DFT results

Crystal  Space group  Case  Theory  Electronic DOS in a window of about ±0.4 eV centered on the Fermi energy [states/eV per atom]
B20 nickel monosilicide  P2₁3  Li atom occupying a Ni lattice site (Li_Ni), 1 of 16 replaced  LDA  0.377